Computed values

| Compound | Space group | System | Functional | Remark | Result |
|---|---|---|---|---|---|
| BaYCuTe3 | Cmcm | interstitial H, in the growth that favours it most | r²SCAN+rVV10 with HSE06 band edges | - | formation energy with Fermi level at valence band top (charge +1) 1.31 eV; formation energy with Fermi level at valence band top (charge 0) 1.97 eV; formation energy with Fermi level at valence band top (charge -1) 2.65 eV |
| ordered Sn$_{0.5}$Ge$_{0.5}$Se | No. 26 | - | r²SCAN+rVV10 | - | exfoliation energy 32.5 meV/Å²; exfoliation energy 147 meV/atom; layer step in vacuum level 0.39 eV |
| IrSbTe | No. 198 | N at the Te position (N$_{\mathrm{Te}}$) | HSE06 | further charges may be stable | transition level above valence band (+3/0) 0.04 eV; transition level below conduction band (+3/0) 1.22 eV; transition level above valence band (0/-1) 0.62 eV; transition level below conduction band (0/-1) 0.64 eV |
| TiRuSi(101) surface | No. 62 | outermost layer Si, subsurface Ti | r2SCAN | - | surface energy 2.11 J/m2 |